Computed values

Calculations on CuAl2PN4 (Pc) with r2SCAN meta-GGA yield a formation energy per atom of -0.95 eV per atom.

With HSE06 hybrid DFT, we obtain for ZnInGaS4 (P21/m) a theoretical direct gap E_g^dir of 2.94 eV.

Calculations on Cs3Fe3(BO3)4 (P-43m) with r²SCAN+U yield a formation energy per atom of -2.21 eV per atom.

With r²SCAN+rVV10, we obtain for C3N (C2/m, monoclinic) a formation energy per atom of 0.21 eV per atom.

With HSE06 hybrid DFT, we obtain for Mg6RuO8 (Fm-3m) a theoretical direct gap E_g^dir of 2.08 eV.

With r2SCAN meta-GGA, we obtain for Na2MnN2 (Ibam, orthorhombic) a formation energy per atom of -0.38 eV per atom.

Calculations on Ti2AsF (P4mm, tetragonal) with r²SCAN+rVV10 yield a V/N of 16.3 Å3/atom.

With r2SCAN meta-GGA, we obtain for CaMnFeThO6 (P21) a V/N of 11.7 Å3/atom.

Calculations on SrV2O4Se2 (P1) with r2SCAN meta-GGA yield a density of 4.45 g/cc, an energy relative to competing phases of 63 meV per atom, a crystal binding energy relative to isolated atoms of 5.31 eV per atom and an electronic DOS g(E_F) of 0.17 per eV per atom.

With r2SCAN meta-GGA, we obtain for LiBC (P-6m2) an elastic shear modulus of 126 GPa and a modulus of elasticity of 298 GPa.

With a test of r²SCAN+U's magnetic order (no splitting calculated), we obtain for FeO (P42/mmc, tetragonal) a mean AM spin splitting at the HSE06 level of 0.000 eV.

Calculations on ScOsO4 (I41md, tetragonal) with r2SCAN meta-GGA yield an elastic shear modulus of 87 GPa and a modulus of elasticity of 230 GPa.

With r²SCAN+rVV10, we obtain for MnRh2S4 (Fd-3m, cubic) a theoretical E_g of 0.88 eV.

Calculations on V3SnSb2 (P21/m, monoclinic) with r2SCAN meta-GGA yield a total magnetic moment per atom of 0.00 μ_B/atom.

Calculations on TiSi2N4 (Fd-3m, cubic) with r2SCAN meta-GGA yield a density of 4.14 g/cc, an energy relative to competing phases of 290 meV per atom and a crystal binding energy relative to isolated atoms of 5.87 eV per atom.

With r2SCAN meta-GGA, we obtain for Zr2Nb6Fe11 (P-6m2, hexagonal) a V/N of 14.7 Å3/atom.